When Cs4 I12 Pb1 Sn3 [I4/m, no. 87] is calculated with PBE, the volume is 49.4 Å³/atom.
We ran rev-vdW-DF2 on the (0001) surface of beta-Si₃N₄ [P6₃/m, no. 176] (film thickness 5.8 Å) and found that its electron affinity is 4.07 eV. Measurements on Si3N4 (amorphous) find an electron affinity of 2.1 eV.
We ran PBEsol on Sb substituting for Si in Ni2SiO4 [Fd-3m] (1 in 4) and found that its substitution energy is 4.94 eV.
We ran PBE+D3(BJ) on S2 Se2 Sn1 Zr1 [P2/m, no. 10] and found that its lattice constant a is 5.870 Å, its lattice constant b is 3.707 Å, its lattice constant c is 6.572 Å, its density is 5.028 g/cm³, its mean distance to the nearest neighbour is 2.617 Å and its β of the conventional cell is 93.80 °.
We ran PET-MAD-S 1.6 (machine-learned potential) on K4 Nb3 S12 Ta1 [R3m, no. 160] and found that its formation energy is -1.23 eV/atom.
When the (10-10) surface of Co1 Ni1 Si4 [R-3m, no. 166] (film thickness 6.5 Å) is calculated with SevenNet-l3i5 (machine-learned potential), the surface energy is 1.56 J/m2.
When a neutral Pd vacancy in PdTeSe [P3m1] (27-atom cell) is calculated with PBE, the mean outward shift of the defect site's first shell of neighbours is 0.299 Å and the largest shift of a host atom is 0.411 Å.
We ran PET-MAD-S 1.6 (machine-learned potential) on InGaS3 [R32] and found that its bulk modulus is 88 GPa.
When a sheet of Sb4S3SeTe2 [Pm] (2 layers) is calculated with PBE+D3(BJ) (remark: doubtful), the electron affinity is 4.47 eV.
We ran PBE on the (010) surface of HgZn3S4 [Cm] (9.8 Å film) and found that its surface energy is 0.26 J/m2.
We ran r2SCAN on Ag1 Al8 Cu1 Ni6 [Cmmm, no. 65] and found that its density of states within about 0.4 eV of the Fermi level is 0.306 states/eV per atom.
We ran PBEsol on the (111) surface of In [Im-3m, no. 229] (film thickness 6.6 Å) and found that its work function is 3.94 eV. In the lab, In (tetragonal, I4/mmm) shows a work function of 4.12 eV.